Calculated properties

| Formula | Case | Theory | Remark | Smallest-magnitude principal value of the ¹¹⁹Sn hyperfine tensor [MHz] | Intermediate-magnitude principal value of the ¹¹⁹Sn hyperfine tensor [MHz] | Principal ¹¹⁹Sn hyperfine coupling constant of largest magnitude [MHz] |
|---|---|---|---|---|---|---|
| tetragonal rutile stannic oxide | aluminum incorporated on the tin sublattice, charge +1, spin 1, about C1 symmetry, nucleus: Sn with 6 O at 2.02 to 2.24 Å, 2.24 Å from the atom with the most spin | DFT-HSE06 | the isotropic part lacks core polarization | 45.6 | 48.0 | 55.2 |